- ZnSe (space group F-43m), coherent twin boundary on (111), a rotation twin, under 3% compressive strain along the plane's normal, counting the work against that constant stress, repeated every 35 Å: HSE06 on r²SCAN geometries (remark: not checked against measurements) computed reference band gap, defect-free bulk 2.418 eV